Crystal	Space group	Case	Functional	Density of states within about 0.4 eV of the Fermi level [states/eV per atom]
ZnC	P-3m1	B substituting for C, 1 in 18	HISS	0.121
Al3 C3 Hf4 Ta2	C2/c	Al_Ta^× defect, supercell size: 24 atoms	rMS-RPBEl	0.340
SrRh4P3	P4/mmm	neutral Sr vacancy, 32-atom cell	HSE06	0.280
Al1 Mg3 Sr4	P4/mmm	Mg_Sr^× defect (8-fold site), supercell size: 32 atoms	r2SCAN+SOC	0.753
L12 TiAl3	Pm-3m	Cd substituting for Ti, 25% Cd	PBEsol	0.474
Pt2CuAl	P4/mmm	Be substituting for Cu, 1 in 8	HSE06	0.175
Al4 W1	Cm	In_Al defect (site 2 of 7), 1/24 substitution	r2SCAN	0.307
Au1 Ru2 Sc3	P4/mmm	-	HSE06	0.337